boron nitride (BN), free-standing 2D crystal by PBEsol+D3(BJ) => harmonic mean of the directional hole effective masses 0.630 m_e
MgLa<sub>2</sub>O<sub>4</sub> (space group I4/mmm, No. 139), +2.4% [110] uniaxial strain by PBE (remark: doubtful) => harmonic mean of the directional hole effective masses 1.723 m_e
HfZr<sub>3</sub>O<sub>8</sub> (space group P-42m, No. 111) by LDA (remark: doubtful) => harmonic mean of the directional hole effective masses 1.163 m_e
GeSi<sub>5</sub>N<sub>8</sub> (space group Pm, No. 6), (001) plane strained biaxially by +3% by PBE+D3(BJ) => harmonic mean of the directional hole effective masses 1.015 m_e
CdHgSTe (space group Pmm2, No. 25) by r2SCAN (remark: doubtful: the gap is so narrow that the bands may be inverted) => harmonic mean of the directional hole effective masses 0.077 m_e
YInSiGeO<sub>7</sub> (space group P1, No. 1) by PBE (remark: doubtful) => harmonic mean of the directional hole effective masses 2.070 m_e
HZO (HfZrO<sub>4</sub>) (space group C2/m, No. 12), (010) plane strained biaxially by -0.5% by PBE => harmonic mean of the directional hole effective masses 0.713 m_e, strain energy 0.731 meV/atom, half-trace of the in-plane stress tensor (compression negative) -2.037 GPa
Al<sub>5</sub>P<sub>3</sub>As<sub>2</sub> (space group I-4m2, No. 119) by r2SCAN => harmonic mean of the directional hole effective masses 0.356 m_e
SrCeO3 (space group P3m1), -3% biaxial strain in the (0001) plane, other dimensions held by PBE (remark: doubtful) => harmonic mean of the directional hole effective masses 4.243 m_e
WMoTe<sub>4</sub> (space group P-6m2, No. 187) by rVV10 (remark: doubtful) => harmonic mean of the directional hole effective masses 1.380 m_e
SnCdSe<sub>2</sub>, free-standing 2D crystal by rSCAN => harmonic mean of the directional hole effective masses 0.652 m_e
Rb<sub>2</sub>KFeF<sub>6</sub> (space group Fm-3m, No. 225) by r2SCAN (remark: doubtful) => harmonic mean of the directional hole effective masses 3.146 m_e